Simulation summary

According to r2SCAN+rVV10, a free-standing rutile (P42/mnm) TiO2(001) slab with 16 cation layers (before adsorption) (remark: not checked against measurements; the k-mesh can miss a band edge) has an electron affinity from the bulk CBM, averaged over both surfaces of 3.75 eV. At the one-shot HSE06 on r2SCAN+rVV10 orbitals and geometries level, a free-standing (11-20) film of 10 cation layers cut from wurtzite (P63mc) ZnO (with 1 NH3 taken up on each face per 29 Å² cell) (remark: not checked against measurements; sensitive to the arrangement of H; the k-mesh can miss a band edge) shows an electron affinity from the bulk CBM, averaged over both surfaces of 2.79 eV. According to one-shot HSE06 on r2SCAN+rVV10 orbitals and geometries, a vacuum-separated ZrO2 (100) slab containing 6 cation planes and constructed from the non-centrosymmetric orthorhombic structure (space group Pca2_1) (pristine surfaces, 2×1 in-plane supercell, bulk polarization along c) (remark: not checked against measurements; the k-mesh can miss a band edge) has an electron affinity from the bulk CBM, averaged over both surfaces of 2.92 eV. According to r2SCAN+rVV10, a free-standing (-111) film of 5 cation layers cut from monoclinic (P21/c) Hf0.5Zr0.5O2 (Hf and Zr in alternate planes, with 1 HF taken up on each face per 44 Å² cell) (remark: not checked against measurements; sensitive to the arrangement of H; the k-mesh can miss a band edge) has a depth of the bulk conduction band minimum below the higher of the two surface vacuum levels of 2.56 eV and an electron affinity (EA) based on the bulk conduction band edge, on the side where the vacuum level is lower of 2.48 eV. According to one-shot HSE06 on r2SCAN+rVV10 orbitals and geometries, an unsupported 8-cation-layer HfO2 (110) slab cleaved from the monoclinic P21/c phase (each face with 1 extra O in peroxide form per 38 Å² surface cell) (remark: not checked against measurements; the k-mesh can miss a band edge) has an electron affinity from the bulk CBM, averaged over both surfaces of 1.60 eV. According to r2SCAN+rVV10, a free-standing rutile (P42/mnm) SnO2(110) slab with 4 cation layers (2 by 1 cell, each surface having taken up 1 NH3 for every 43 Å²) (remark: not checked against measurements; sensitive to the arrangement of H; the k-mesh can miss a band edge) has an electron affinity from the bulk CBM, averaged over both surfaces of 4.56 eV. At the one-shot HSE06 on r2SCAN+rVV10 orbitals and geometries level, an unsupported (110) thin film of fluorite-structured CeO2 (Fm-3m) with 8 cation layers (biaxial strain ε = -2%, bare surfaces) (remark: not checked against measurements; one-shot gaps come out too wide in this compound; the k-mesh can miss a band edge) shows an electron affinity χ (two-surface average) of 1.46 eV and a calculated VBM–CBM gap (counting any surface states) of 4.13 eV. At the one-shot HSE06 on r2SCAN+rVV10 orbitals and geometries level, the 8-cation-layer α-Al2O3(01-12) slab (corundum, R-3c) in vacuum (planes indexed using lattice constants 4.8, 4.8, 13.0 Å, after adsorption of 1 HF on each face of the 24 Å² cell) (remark: not checked against measurements; sensitive to the arrangement of H; the k-mesh can miss a band edge) shows an electron affinity from the bulk CBM, averaged over both surfaces of 1.37 eV.